DFT results

Formula; Case; Method; Remark; log10 of the ratio of the uptake rate on W(110) to that on Si3N4 at 150 °C; log10 of the ratio of the uptake rate on W(110) to that on Si3N4 at 250 °C; log10 of the ratio of the uptake rate on W(110) to that on Si3N4 at 350 °C
pristine W(110) compared with an amorphous Si3N4 surface carrying 4.3 NH2 and 4.3 NH groups per nm²; "initial uptake of Mo(CO)6 after the inhibitor benzotriazole (100 Pa; a layer with a one-molecule gap in each cell wherever it stays), precursor at 10 Pa"; transition-state theory on rev-vdW-DF2//r2SCAN+rVV10 (no better than guessing on published processes); "this method missed its lab check on sticking probabilities; first steps on ideal surfaces, not a film's selectivity; one patch of a glass that a learned potential made; the slab has a lower form; this approach missed its lab check on selectivity; uptake on Si3N4 may be too high; uptake on W(110) may be too high"; 15.0; 12.9; 11.4